{"compound": "LuAl3O6", "space_group": "R3", "system": "neutral Al vacancy (site 2 of 3), 40-atom cell, from the pure elements", "method": "MACE-MPA-0 (machine-learned potential)", "formation energy [eV]": 9.6}
{"compound": "Ruddlesden–Popper Ba3Zr2O7", "system": "point defect v_Ba^{0} (9-fold site), 24-site supercell, all Δμ = 0 relative to the elemental phases", "method": "MACE-MPA-0 (machine-learned potential)", "formation energy [eV]": 7.6}
{"compound": "Mg2CdZnO4", "space_group": "Cm", "system": "neutral Mg-on-Cd antisite, 32-atom cell, from the pure elements", "method": "RPBE", "remark": "doubtful: it includes the strain energy of another functional's geometry", "formation energy [eV]": -3.7}
{"compound": "MoVS2Se2", "space_group": "P-6m2", "system": "point defect Mo_V^{0}, 24-site supercell, all Δμ = 0 relative to the elemental phases", "method": "PET-OMat-S (machine-learned potential)", "remark": "doubtful: it includes the strain energy of another functional's geometry", "formation energy [eV]": 0.1}
{"compound": "ordered Cs0.5Rb0.5H", "space_group": "R-3m", "system": "point defect v_Rb^{0}, 28-site supercell, all Δμ = 0 relative to the elemental phases", "method": "GGA-PBEsol", "remark": "doubtful", "formation energy [eV]": 2.5}
{"compound": "hexagonal NiSe", "space_group": "P63/mmc", "system": "neutral Ni-on-Se antisite, 32-atom cell, Ni-rich", "method": "r²SCAN", "formation energy [eV]": 1.0}
{"compound": "Li6Cl5Br", "space_group": "P2/m", "system": "point defect v_Cl^{0} (site 2 of 3), 24-site supercell, all Δμ = 0 relative to the elemental phases", "method": "DFT-LDA", "formation energy [eV]": 5.0}
{"compound": "ordered NbS1.5Se0.5", "space_group": "P3m1", "system": "point defect v_Nb^{0} (next to 3 S and 3 Se), 24-site supercell, all Δμ = 0 relative to the elemental phases", "method": "GGA-PBE", "remark": "doubtful: it includes the strain energy of another functional's geometry", "formation energy [eV]": 4.2}
{"compound": "lithium chloride (LiCl)", "space_group": "Immm", "system": "point defect v_Li^{0}, (110) biaxial strain ε = -2%, 32-atom cell, Li-rich limit", "method": "r²SCAN", "remark": "doubtful: it includes the strain energy of another functional's geometry", "formation energy [eV]": 5.2}
{"compound": "Li2CuO2", "space_group": "Immm", "system": "neutral Cu vacancy, 25-atom cell, from the pure elements", "method": "GGA-PBE", "remark": "doubtful: it includes the strain energy of another functional's geometry", "formation energy [eV]": 0.8}
{"compound": "Si4Ge3C", "space_group": "P-43m", "system": "point defect C_i^{0}, 32-site supercell, all Δμ = 0 relative to the elemental phases", "method": "MACE-MPA-0 (machine-learned potential)", "formation energy [eV]": 1.3}
{"compound": "sphalerite (zinc sulfide)", "system": "point defect O_i^{0}, in the sulfur-rich limit, using a cell of 32 atoms", "method": "SevenNet-0 (machine-learned potential)", "formation energy [eV]": 0.1}
{"compound": "In2GaAl2N5", "space_group": "R3m", "system": "point defect In_Al^{0} (site 1 of 2), 30-site supercell, all Δμ = 0 relative to the elemental phases", "method": "AM05", "formation energy [eV]": 2.6}
{"compound": "InGa2Al3N6", "space_group": "P3m1", "system": "point defect In_Al^{0} (site 1 of 3), 36-site supercell, all Δμ = 0 relative to the elemental phases", "method": "MACE-MPA-0 (machine-learned potential)", "formation energy [eV]": 3.1}
{"compound": "In2Ga2AsSb3", "space_group": "P1", "system": "neutral In-on-Ga antisite (next to 1 As and 3 Sb), 32-atom cell, from the pure elements", "method": "r²SCAN", "formation energy [eV]": 0.0}
{"compound": "BN", "space_group": "P-6m2", "system": "neutral N interstitial, 48-atom cell, B-rich", "method": "DFT-LDA", "remark": "doubtful: it includes the strain energy of another functional's geometry", "formation energy [eV]": 7.5}